crystal  space group  theory  remark  magnetic moment [Bohr magnetons per atom]
orthorhombic YRhSi2  No. 71  r²SCAN  -  0.0
tetragonal Li5La2Y  No. 123  r²SCAN  -  0.2
Ra2PbBi2  Immm  r2SCAN+rVV10  -  0.0
tetragonal HfTcN  No. 129  r²SCAN  -  0.0
orthorhombic Rh2GaAs  No. 26  r²SCAN  -  0.0
orthorhombic Cs2PdSe2  No. 36  r2SCAN+rVV10  -  0.0
hexagonal LaPd2In  No. 194  r²SCAN  -  0.0
tetragonal Li2PbGeO4  No. 121  r²SCAN  -  0.0
monoclinic chlorine monofluoride (ClF)  No. 14  r2SCAN+rVV10  -  0.0
rhombohedral RbNbCl6  No. 148  r2SCAN+rVV10  -  0.0
trigonal LiCrSe2  No. 164  r²SCAN  the magnetic order is undecided  0.8
hexagonal Hf6CoBi2  No. 189  r²SCAN  -  0.0
orthorhombic LaIrGe2  No. 63  r²SCAN  -  0.0
LiCa4B3N6  Im-3m  HSE06  -  0.0
orthorhombic La2In  No. 65  r²SCAN  -  0.0
tetragonal ScCo2B2  No. 139  r²SCAN  -  0.0